When HfAu3 (space group Pmmn) (with the a axis shorter than b) is calculated with r²SCAN (remark: not checked against measurements), the percentage Hf s character of the projected density of states at the Fermi level is 3 %, the percentage Hf p character of the projected density of states at the Fermi level is 3 %, the percentage Hf d character of the projected density of states at the Fermi level is 56 %, the percentage Au s character of the projected density of states at the Fermi level is 7 %, the percentage Au p character of the projected density of states at the Fermi level is 15 % and the percentage Au d character of the projected density of states at the Fermi level is 16 %.